cubic Al₃B₂ [Pn3̄m, no. 224]
functional: r2SCAN meta-GGA
net magnetic moment: 0.0 μB/atom

ZnBe3Mo4N8 [Pm]
functional: DFT (PBEsol)
net magnetic moment: 0.0 μB/atom